Zn6Hg2S6TeSe (Pm, No. 6)
functional: DFT (PBEsol)
energy of mixing from HgZn3S3Te and HgZn3S3Se in the R3m structure: 0.354 meV/atom